Compound & Space group & Case & Theory & Result \\
\hline
TlGa$_{4}$I$_{5}$ & Immm & - & r²SCAN+rVV10 & calculated direct gap E$_{g}$^dir 1.59 eV; calculated band gap with SOC 1.47 eV \\
RbLiLa2S4 & Cmcm & - & r²SCAN+rVV10 shifted to the HSE06 gap & long-wavelength refractive index 2.20; high-frequency relative permittivity 4.83; real part of the complex refractive index at 589 nm 2.31; optical anisotropy Δn in the long-wavelength limit 0.041; 589 nm birefringence 0.050; Abbe's number 14 \\
HgGaAlS$_{4}$ & I-4 & - & r2SCAN & electron occupation of the 3p subshell per sulfur atom 4.7; occupied S 3p band centre relative to the VBM -2.00 eV \\
potassium pentaselenide & C2/m & - & r²SCAN+rVV10 & cell volume per atom 28.1 Å³/atom \\
MgPd$_{6}$Al$_{8}$ & R-3 & - & r2SCAN & interband contribution to ε$_{2}$ at 3 eV 7.8; interband contribution to ε$_{2}$ at 5 eV 6.8 \\
Fr2MoCl6 & Fm-3m & - & r²SCAN+U+rVV10 & cell volume per atom 30.8 Å³/atom \\
SrLa2Fe2O7 & I4/mmm & - & r²SCAN+U & cell volume per atom 13.1 Å³/atom \\
FrNa$_{2}$NbSe$_{4}$ & I-42m & - & r²SCAN+rVV10 & EFG V$_{zz}$ (Nb) -2.12 ×10²¹ V/m²; niobium electric field gradient (EFG) asymmetry parameter 0.00; absolute value of eQV_zz/h at the niobium nucleus 16.4 MHz; max. NQR freq. (Nb) 2.74 MHz; EFG V$_{zz}$ (Se) 1.79 ×10²¹ V/m²; selenium electric field gradient (EFG) asymmetry parameter 0.82 \\
SrPd2Sn2 & I4/mmm & - & r2SCAN & N_4d(E$_{F}$) of Sr in states/(eV·Sr atom) 0.53; N_4d(E$_{F}$) of Pd in states/(eV·Pd atom) 0.30; N_5s(E$_{F}$) of Sn in states/(eV·Sn atom) 0.057; N_5p(E$_{F}$) of Sn in states/(eV·Sn atom) 0.57 \\
Sr$_{2}$Ni$_{5}$B$_{4}$ & C2/m & - & r2SCAN & σ$_{abs}$/V for a small spherical nanoparticle in water at λ = 400–700 nm 23 μm²/μm³; σ$_{abs}$/V for a small spherical nanoparticle in water at λ = 700–1350 nm 6.0 μm²/μm³ \\
PtICl3 & C2/m & - & r²SCAN+rVV10 shifted to the HSE06 gap & calculated offset of the absorption onset above the band gap 0.46 eV; E$_{onset}$ (direct absorption, α = 10/μm) 2.14 eV; direct optical absorption coefficient α at λ = 589 nm 6.9 per μm; ideal PCE at 0.5 μm absorber thickness (direct transitions only) 21.6 % \\
C$_{12}$H$_{6}$F$_{4}$ & P-1 & - & r²SCAN + spin-orbit coupling & hole-band spin splitting 0.00 meV; linear-in-k valence-band spin-splitting parameter 0.00 eV Å; SOC-induced conduction-band spin splitting 0.00 meV; spin-splitting parameter α of the conduction band 0.00 eV Å \\
CeEuAl$_{2}$O$_{6}$ & Imm2 & - & HSE06 & calculated direct gap E$_{g}$^dir 0.30 eV \\
Y$_{4}$Ru$_{3}$ & I-43m & - & r2SCAN & DOS(E$_{F}$) 0.48 per eV per atom \\
Na$_{4}$Sm$_{3}$BiSe$_{8}$ & R-3m & - & r²SCAN+rVV10 & in-plane (ab) hole effective mass 0.89 m_e; hole effective mass along c 2.1 m_e \\
K$_{2}$InTiI$_{6}$ & P1 & - & r²SCAN+U+rVV10 & convex hull distance ΔE$_{hull}$ 70 meV/atom; density 3.98 g cm⁻³; formation energy per atom including spin-orbit coupling -1.086 eV per atom \\
AgBiGe$_{2}$S$_{6}$ & C2/c & - & r²SCAN shifted to the HSE06 gap & long-wavelength refractive index 2.79; high-frequency relative permittivity 7.79; real part of the complex refractive index at 589 nm 3.27; optical anisotropy Δn in the long-wavelength limit 0.107; 589 nm birefringence 0.198; E$_{onset}$ (direct absorption, α = 1/μm) 2.15 eV \\
SrCoNb$_{2}$N$_{4}$ & Cmcm & - & r2SCAN & worst-axis ρ$_{0λ}$ 297 ×10⁻¹⁶ Ω m² \\
Y6Ru2Ag & Immm & 99Ru Mössbauer spectrum & r2SCAN & average isomer shift relative to Ru metal 0.20 mm/s \\
Cs2Y2Bi2S & I4/mmm & - & r²SCAN+rVV10 & reflectance trough wavelength 430 nm; reflectance at the dip 29 % \\
HgMn5Br12 & C2/m & - & r²SCAN+U+rVV10 shifted to the HSE06 gap & long-wavelength refractive index 1.99; high-frequency relative permittivity 3.98; real part of the complex refractive index at 589 nm 2.05; optical anisotropy Δn in the long-wavelength limit 0.049; 589 nm birefringence 0.055; Abbe's number 23 \\
KNa$_{2}$ & P6$_{3}$/mmc & - & r2SCAN & interband contribution to ε$_{2}$ at 0.5 eV 40; interband contribution to ε$_{2}$ at 0.75 eV 12; interband contribution to ε$_{2}$ at 1 eV 4.5; interband contribution to ε$_{2}$ at 1.25 eV 2.2; interband contribution to ε$_{2}$ at 1.5 eV 1.2; interband contribution to ε$_{2}$ at 2 eV 0.58 \\
Pd$_{14}$AuZn & Amm2 & - & r2SCAN & net magnetic moment μ 0.26 μB per atom \\
arsenic dioxide & C2/c & - & r2SCAN & energy spacing of the two uppermost valence bands 0.01 eV \\